DFT results

1. LaSc3Zn4 (P4/mmm), neutral Sc vacancy (site 2 of 3), 32-atom cell: PBEsol electronic density of states near the Fermi level (within about 0.4 eV) 0.912 states/eV per atom
2. Sr₂Sb (I4/mmm, No. 139), point defect Pb(Sb), 1/10 substitution: SCAN computed maximum gap around the Fermi energy 0.421 eV, computed occupied-unoccupied gap 0.000 eV
3. CsAgCdTe₂ (I4̄m2, No. 119): HSE06 computed maximum gap around the Fermi energy 1.806 eV, computed occupied-unoccupied gap 1.806 eV
4. ordered Mg₀.₅Zn₀.₅Sc (P4mm, No. 99), (110) surface, 4.4 Å thick film: HSE06 (remark: doubtful: it includes the strain energy of another functional's geometry) surface formation energy 1.05 J/m2
5. ordered In₀.₅Al₀.₅S (Pnma, No. 62), point defect Va(Al)⁰, 32-atom supercell, referenced to the pure elements: r²SCAN+rVV10 defect formation enthalpy ΔH_f 2.07 eV
6. HgZn₂S₃ (R3m, No. 160), (112̄0) surface, 5.8 Å thick film: HSE06 computed direct band gap 2.938 eV
7. CsNaCd₂Sb₂ (P3̄m1, No. 164): MACE-MPA-0 (machine-learned potential) G_H 12.20 GPa, isotropic Young's modulus in the Voigt–Reuss–Hill (VRH) scheme 31.24 GPa, elastic tensor component C11 49.20 GPa, elastic tensor component C12 18.72 GPa, elastic tensor component C13 14.65 GPa, elastic tensor component C33 28.14 GPa
8. LaCoN₃ (C2/m, No. 12), point defect Va(N)⁰ (site 1 of 3), supercell size: 30 atoms: r2SCAN M_tot per cell 1 μB, maximum spin magnetic moment on a single atom 0.836 μB
9. stannite Cu2ZnGeSe4 (I-42m): HSEsol+SOC computed occupied-unoccupied gap 0.821 eV
10. Sn₂PbGe₂STe₄ (P1, No. 1): PET-MAD-S 1.6 (machine-learned potential) incompressibility 23 GPa
11. L12 NbIr₃, point defect Mg(Ir), 4.17% Mg doping: PBEsol electronic density of states near the Fermi level (within about 0.4 eV) 0.444 states/eV per atom
12. CsHIF7 (P-1), (010) surface, 15.5 Å film: PBEsol CBM depth below vacuum 3.70 eV